Task: estimate the r2SCAN on r2SCAN+rVV10 geometries result for a surface N atom (bonded to 2 Al, and to Ti of the adsorbate; 0.3 Å above the adsorbate-free surface's top heavy atom) beside the adsorbed product of the step TiCl4 → TiCl3* + Cl* on clean AlN(10-10) slab (1.08 nm⁻² coverage) (remark: the product may have lower forms).
Answer: initial-state Bader charge of N (no core hole) -1.76 e and N Bader charge (core-hole state, incl. hole charge) -1.43 e